DFT results

compound  space group  system  functional  remark  result
m-O2Zr  -  -  DFT-r2SCAN  -  self-trapped hole (STH) level above Ev 1.26 eV; hole self-trapping energy 0.38 eV; energy level above the VBM of a hole self-trapped on O 1.26 eV
Ag2BeS4Sn  I-4  (100) surface plane  DFT-r2SCAN  -  surface energy 0.58 J m-2
In3Ni2Sr3  Cmcm  no spin  DFT-r2SCAN  -  density 5.59 g/cm³; crystal binding energy relative to isolated atoms 3.06 eV atom⁻¹; density of states at the Fermi level 0.532 per eV per atom
SrPb3S4  R-3m  -  DFT-HSE06  -  calculated bandgap energy 1.43 eV
γ-Fe2O6W  -  (010) surface plane, on: anion, u: Fe 1.5  r2SCAN+U with 1.5 eV on Fe  -  adsorption energy of atomic hydrogen on a surface anion -0.82 eV
CdC6O4N2H2  P21/c  -  r2SCAN+rVV10  -  incompressibility 27 GPa
Sc3AsS  Pnma  -  DFT-r2SCAN  the magnetic order is undecided  largest atom-resolved magnetic moment 0.10 Bohr magnetons; saturation magnetization 0.05 T; absolute value of the spin polarization at EF 5 %; energy of the lowest non-ferromagnetic order relative to the ferromagnetic state 1 meV per magnetic atom
CaO4Sc2  Pnma  (001) surface plane  DFT-r2SCAN  -  semilocal EA 2.09 eV; ionization potential (semilocal DFT) 6.12 eV